DFT results

At the DFT (r2SCAN) level, an In atom (bonded to 5 O; 3.71 Å from the defect) at an O vacancy holding one H (charge +1; as H on metal; the missing O was bonded to 3 In; nearest metals In at 2.0 Å, In at 2.1 Å, In at 2.3 Å, Zn at 2.8 Å and Ga at 3.3 Å) in amorphous In-Ga-Zn oxide (In:Ga:Zn = 3:1:1) (remark: not checked against measurements; a learned potential made the glass; includes a lasting rearrangement of the glass; without the cell's charged background, about 0.2 eV higher per unit of positive charge; with the core hole its sign may differ) shows an initial-state indium 1s core-electron binding energy minus its mean value in the film without defects of -0.05 eV and an In 1s binding energy shift without final-state effects, relative to the same atom in the absence of the defect of -0.09 eV.

According to DFT (r2SCAN), an In atom (with a share of the trapped electrons; neighbours O at 2.15, 2.20, 2.22 and 2.28 Å; nearest metal Zn at 2.74 Å; 2.74 Å from the defect) at an O vacancy holding one H (charge -1; as H on metal; the missing O was bonded to 1 In and 3 Zn; nearest metals Zn at 1.8 Å, Zn at 2.0 Å, Zn at 2.2 Å, In at 2.7 Å and Zn at 3.0 Å) in a-InZnO (In:Zn = 1:5) (remark: not checked against measurements; a learned potential made the glass; it may ionize in a larger cell; metals trap two of the electrons, and in HSE06 such forms are almost never as stable as charge +1; includes a lasting rearrangement of the glass; without the cell's charged background, about 0.2 eV higher per unit of positive charge; with the core hole its sign may differ) has an initial-state indium 1s core-electron binding energy minus its mean value in the film without defects of 0.10 eV and an In 1s binding energy shift without final-state effects, relative to the same atom in the absence of the defect of 0.03 eV.

At the DFT (r2SCAN) level, an In atom (bonded to 5 O and 1 H; to 5 O without the defect; 2.06 Å from the defect) at an O vacancy with one H 2.0 Å away (charge -1; as H on metal; the missing O was bonded to 1 In, 1 Ga and 1 Zn; the metals nearest to the vacant site are Zn at 1.6 Å, Ga at 1.7 Å, In at 2.3 Å, Zn at 3.4 Å and In at 3.4 Å) in amorphous phase of In-Ga-Zn-O with 5:1:6 cation stoichiometry (remark: not checked against measurements; a learned potential made the glass; it may ionize in a larger cell; metals trap two of the electrons, and in HSE06 such forms are almost never as stable as charge +1; without the cell's charged background, about 0.2 eV higher per unit of positive charge; with the core hole its sign may differ) shows an initial-state indium 1s core-electron binding energy minus its mean value in the film without defects of -0.18 eV and an In 1s binding energy shift without final-state effects, relative to the same atom in the absence of the defect of -0.22 eV.

According to DFT (r2SCAN), an In atom (bonded to 6 O; 3.71 Å from the defect) at interstitial H (charge -1; as H on metal; nearest metals In at 1.8 Å, In at 2.0 Å, Zn at 2.5 Å, Zn at 2.7 Å and In at 2.9 Å) in amorphous phase of In-Ga-Zn-O with 5:1:3 cation stoichiometry (remark: not checked against measurements; a learned potential made the glass; usually not the lowest form at this charge; without the cell's charged background, about 0.2 eV higher per unit of positive charge; with the core hole its sign may differ) has an initial-state indium 1s core-electron binding energy minus its mean value in the film without defects of -0.25 eV and an In 1s binding energy shift without final-state effects, relative to the same atom in the absence of the defect of -0.06 eV.

At the DFT (r2SCAN) level, an In atom (bonded to 6 O; 3.71 Å from the defect) at an O vacancy (charge +2; the missing O was bonded to 2 In and 2 Zn; nearest metals Zn at 2.1 Å, In at 2.3 Å, Zn at 2.5 Å, In at 3.0 Å and In at 3.6 Å) in a-InZnO (In:Zn = 1:1) (remark: not checked against measurements; a learned potential made the glass; includes a lasting rearrangement of the glass; without the cell's charged background, about 0.2 eV higher per unit of positive charge; with the core hole its sign may differ) shows an initial-state indium 1s core-electron binding energy minus its mean value in the film without defects of 0.34 eV and an In 1s binding energy shift without final-state effects, relative to the same atom in the absence of the defect of 0.11 eV.

According to DFT (r2SCAN), an In atom (bonded to 6 O; 3.33 Å from the defect) at interstitial H (charge -1; as H on metal; nearest metals Ga at 1.6 Å, In at 1.9 Å, Ga at 2.9 Å, In at 3.3 Å and Ga at 3.4 Å) in amorphous phase of In-Ga-Zn-O with 2:3:1 cation stoichiometry (remark: not checked against measurements; a learned potential made the glass; usually not the lowest form at this charge; includes a lasting rearrangement of the glass; without the cell's charged background, about 0.2 eV higher per unit of positive charge; with the core hole its sign may differ) has an initial-state indium 1s core-electron binding energy minus its mean value in the film without defects of -0.48 eV and an In 1s binding energy shift without final-state effects, relative to the same atom in the absence of the defect of 0.05 eV.

According to DFT (r2SCAN), an In atom (bonded to 6 O; 2.74 Å from the defect) at interstitial H (charge +1; as a hydroxyl; nearest metals Ga at 2.5 Å, Ga at 2.5 Å, Zn at 2.6 Å, In at 2.7 Å and In at 2.7 Å) in amorphous phase of In-Ga-Zn-O with 2:1:2 cation stoichiometry (remark: not checked against measurements; a learned potential made the glass; includes a lasting rearrangement of the glass; without the cell's charged background, about 0.2 eV higher per unit of positive charge; with the core hole its sign may differ) has an initial-state indium 1s core-electron binding energy minus its mean value in the film without defects of 0.18 eV and an In 1s binding energy shift without final-state effects, relative to the same atom in the absence of the defect of 0.18 eV.

At the DFT (r2SCAN) level, an In atom (bonded to 6 O; 2.58 Å from the defect) at interstitial H (charge +1; as a hydroxyl; nearest metals Zn at 2.2 Å, Zn at 2.5 Å, In at 2.6 Å, In at 2.6 Å and In at 2.8 Å) in amorphous In-Zn oxide (In:Zn = 1:2) (remark: not checked against measurements; a learned potential made the glass; without the cell's charged background, about 0.2 eV higher per unit of positive charge; with the core hole its sign may differ) shows an initial-state indium 1s core-electron binding energy minus its mean value in the film without defects of -0.41 eV and an In 1s binding energy shift without final-state effects, relative to the same atom in the absence of the defect of 0.28 eV.

According to DFT (r2SCAN), an In atom (with a share of the trapped electrons; neighbours O at 2.17, 2.18, 2.20, 2.37 and 2.37 Å; nearest metal In at 2.86 Å; 2.74 Å from the defect) at interstitial H (charge -1; as a hydroxyl; nearest metals Zn at 2.6 Å, Ga at 2.7 Å, In at 2.7 Å, In at 2.7 Å and Zn at 3.1 Å) in amorphous phase of In-Ga-Zn-O with 2:1:1 cation stoichiometry (remark: not checked against measurements; a learned potential made the glass; it may ionize in a larger cell; metals trap two of the electrons, and in HSE06 such forms are almost never as stable as charge +1; without the cell's charged background, about 0.2 eV higher per unit of positive charge; with the core hole its sign may differ) has an initial-state indium 1s core-electron binding energy minus its mean value in the film without defects of 0.32 eV and an In 1s binding energy shift without final-state effects, relative to the same atom in the absence of the defect of 0.28 eV.

At the DFT (r2SCAN) level, an In atom (neighbours O at 2.05, 2.05, 2.13, 2.13 and 2.48 Å; nearest metal Zn at 3.21 Å; 3.12 Å from the defect) at interstitial H (charge +1; as a hydroxyl; nearest metals Zn at 2.3 Å, Zn at 2.4 Å, In at 2.7 Å, Zn at 2.9 Å and In at 2.9 Å) in a-InZnO (In:Zn = 2:1) (remark: not checked against measurements; a learned potential made the glass; without the cell's charged background, about 0.2 eV higher per unit of positive charge; with the core hole its sign may differ) shows an initial-state indium 1s core-electron binding energy minus its mean value in the film without defects of 0.08 eV and an In 1s binding energy shift without final-state effects, relative to the same atom in the absence of the defect of 0.23 eV.

According to DFT (r2SCAN), an In atom (bonded to 6 O; 2.52 Å from the defect) at interstitial H (charge -1; as a hydroxyl; nearest metals Zn at 2.5 Å, In at 2.5 Å, Zn at 2.5 Å, Zn at 2.6 Å and In at 2.7 Å) in amorphous phase of In-Ga-Zn-O with 2:1:3 cation stoichiometry (remark: not checked against measurements; a learned potential made the glass; it may ionize in a larger cell; metals trap two of the electrons, and in HSE06 such forms are almost never as stable as charge +1; without the cell's charged background, about 0.2 eV higher per unit of positive charge; with the core hole its sign may differ) has an initial-state indium 1s core-electron binding energy minus its mean value in the film without defects of 0.30 eV and an In 1s binding energy shift without final-state effects, relative to the same atom in the absence of the defect of 0.22 eV.

According to DFT (r2SCAN), an In atom (bonded to 5 O; to 6 O without the defect; 3.97 Å from the defect) at interstitial H (charge -1; as H on metal; nearest metals In at 1.8 Å, In at 2.8 Å, Zn at 2.9 Å, Ga at 3.2 Å and In at 3.2 Å) in amorphous In-Ga-Zn oxide (In:Ga:Zn = 10:1:1) (remark: not checked against measurements; a learned potential made the glass; usually not the lowest form at this charge; includes a lasting rearrangement of the glass; without the cell's charged background, about 0.2 eV higher per unit of positive charge; with the core hole its sign may differ) has an initial-state indium 1s core-electron binding energy minus its mean value in the film without defects of -0.01 eV and an In 1s binding energy shift without final-state effects, relative to the same atom in the absence of the defect of 0.13 eV.

At the DFT (r2SCAN) level, an In atom (bonded to 6 O; 2.86 Å from the defect) at interstitial H (charge -1; as a hydroxyl; nearest metals In at 2.6 Å, In at 2.7 Å, In at 2.8 Å, In at 2.8 Å and In at 2.9 Å) in In<sub>2</sub>O<sub>3</sub> in the amorphous phase (remark: not checked against measurements; a learned potential made the glass; metals trap two of the electrons, and in HSE06 such forms are almost never as stable as charge +1; includes a lasting rearrangement of the glass; without the cell's charged background, about 0.2 eV higher per unit of positive charge; with the core hole its sign may differ) shows an initial-state indium 1s core-electron binding energy minus its mean value in the film without defects of -0.03 eV and an In 1s binding energy shift without final-state effects, relative to the same atom in the absence of the defect of -0.01 eV.

According to DFT (r2SCAN), an In atom (bonded to 5 O; 3.58 Å from the defect) at interstitial H (charge -1; as H on metal; nearest metals Ga at 1.7 Å, Ga at 1.8 Å, Ga at 2.7 Å, Ga at 2.9 Å and Zn at 3.2 Å) in amorphous phase of In-Ga-Zn-O with 1:4:1 cation stoichiometry (remark: not checked against measurements; a learned potential made the glass; usually not the lowest form at this charge; without the cell's charged background, about 0.2 eV higher per unit of positive charge; with the core hole its sign may differ) has an initial-state indium 1s core-electron binding energy minus its mean value in the film without defects of -0.14 eV and an In 1s binding energy shift without final-state effects, relative to the same atom in the absence of the defect of 0.00 eV.

At the DFT (r2SCAN) level, an In atom (bonded to 6 O; 3.99 Å from the defect) at an O vacancy (charge +2; the missing O was bonded to 3 In and 1 Zn; nearest metals Zn at 2.1 Å, In at 2.4 Å, In at 2.5 Å, In at 2.6 Å and In at 3.1 Å) in a-InZnO (In:Zn = 5:1) (remark: not checked against measurements; a learned potential made the glass; without the cell's charged background, about 0.2 eV higher per unit of positive charge; with the core hole its sign may differ) shows an initial-state indium 1s core-electron binding energy minus its mean value in the film without defects of 0.18 eV and an In 1s binding energy shift without final-state effects, relative to the same atom in the absence of the defect of 0.30 eV.

According to DFT (r2SCAN), an In atom (bonded to 5 O; 3.62 Å from the defect) at an O vacancy holding one H (charge +1; as H on metal; the missing O was bonded to 3 In and 1 Ga; nearest metals Ga at 1.9 Å, In at 2.1 Å, In at 2.3 Å, In at 2.7 Å and In at 3.6 Å) in a-InGaO (In:Ga = 1:2) (remark: not checked against measurements; a learned potential made the glass; without the cell's charged background, about 0.2 eV higher per unit of positive charge; with the core hole its sign may differ) has an initial-state indium 1s core-electron binding energy minus its mean value in the film without defects of 0.09 eV and an In 1s binding energy shift without final-state effects, relative to the same atom in the absence of the defect of 0.02 eV.

At the DFT (r2SCAN) level, an In atom (bonded to 6 O; 3.59 Å from the defect) at an O vacancy holding one H (charge -1; as H on metal; the missing O was bonded to 3 In and 1 Zn; nearest metals In at 1.9 Å, Zn at 2.2 Å, In at 2.3 Å, In at 2.5 Å and Ga at 3.2 Å) in amorphous phase of In-Ga-Zn-O with 4:1:1 cation stoichiometry (remark: not checked against measurements; a learned potential made the glass; it may ionize in a larger cell; metals trap two of the electrons, and in HSE06 such forms are almost never as stable as charge +1; without the cell's charged background, about 0.2 eV higher per unit of positive charge; with the core hole its sign may differ) shows an initial-state indium 1s core-electron binding energy minus its mean value in the film without defects of -0.65 eV and an In 1s binding energy shift without final-state effects, relative to the same atom in the absence of the defect of -0.06 eV.

According to DFT (r2SCAN), an In atom (neighbours O at 2.06, 2.07, 2.16 and 2.21 Å; H at 1.84 Å; nearest metal In at 3.24 Å; 1.84 Å from the defect) at an O vacancy holding two H (charge 0; as one H on metal and a hydroxyl; the missing O was bonded to 3 In; nearest metals In at 2.0 Å, In at 2.2 Å, In at 2.3 Å, Zn at 3.0 Å and In at 3.2 Å) in amorphous InGaZnO4 (remark: not checked against measurements; a learned potential made the glass; includes a lasting rearrangement of the glass; with the core hole its sign may differ) has an initial-state indium 1s core-electron binding energy minus its mean value in the film without defects of 0.12 eV and an In 1s binding energy shift without final-state effects, relative to the same atom in the absence of the defect of 0.27 eV.

At the DFT (r2SCAN) level, an In atom (neighbours O at 2.15, 2.16, 2.16 and 2.23 Å; H at 1.68 Å; nearest metal Ga at 2.87 Å; 1.68 Å from the defect) at an O vacancy holding one H (charge -1; as H on metal; the missing O was bonded to 1 In and 2 Ga; nearest metals Ga at 1.4 Å, Ga at 1.6 Å, In at 2.4 Å, Ga at 2.9 Å and Ga at 3.4 Å) in a-InGaO (In:Ga = 1:5) (remark: not checked against measurements; a learned potential made the glass; metals trap two of the electrons, and in HSE06 such forms are almost never as stable as charge +1; without the cell's charged background, about 0.2 eV higher per unit of positive charge; with the core hole its sign may differ) shows an initial-state indium 1s core-electron binding energy minus its mean value in the film without defects of -0.12 eV and an In 1s binding energy shift without final-state effects, relative to the same atom in the absence of the defect of 0.06 eV.

According to DFT (r2SCAN), an In atom (neighbours O at 1.99, 2.03, 2.07 and 2.22 Å; nearest metal Ga at 3.00 Å; 2.51 Å from the defect) at an O vacancy (charge +2; the missing O was bonded to 3 In; nearest metals In at 2.2 Å, In at 2.3 Å, In at 2.5 Å, In at 3.4 Å and In at 3.4 Å) in a-InGaO (In:Ga = 2:1) (remark: not checked against measurements; a learned potential made the glass; without the cell's charged background, about 0.2 eV higher per unit of positive charge; with the core hole its sign may differ) has an initial-state indium 1s core-electron binding energy minus its mean value in the film without defects of 0.82 eV and an In 1s binding energy shift without final-state effects, relative to the same atom in the absence of the defect of 0.74 eV.

At the DFT (r2SCAN) level, an In atom (bonded to 6 O; 3.60 Å from the defect) at interstitial H (charge -1; as H on metal; nearest metals In at 1.7 Å, Ga at 2.5 Å, Ga at 3.1 Å, Ga at 3.1 Å and In at 3.2 Å) in amorphous phase of In-Ga-Zn-O with 1:2:1 cation stoichiometry (remark: not checked against measurements; a learned potential made the glass; usually not the lowest form at this charge; without the cell's charged background, about 0.2 eV higher per unit of positive charge; with the core hole its sign may differ) shows an initial-state indium 1s core-electron binding energy minus its mean value in the film without defects of 0.09 eV and an In 1s binding energy shift without final-state effects, relative to the same atom in the absence of the defect of -0.08 eV.